Simulation summary

ordered AgTaSe2.5S0.5 in Cm, #8, +2% uniaxial deformation along [010], cell otherwise fixed
functional: r²SCAN
remark: doubtful: the gap is so narrow that the bands may be crossed or inverted
computed band gap Eg: 0.04 eV

TaNb2Se6H3 in Cm, #8, Cm-ordered, unlike-pair fraction 33%
functional: HSE06+D3
computed band gap Eg: 2.12 eV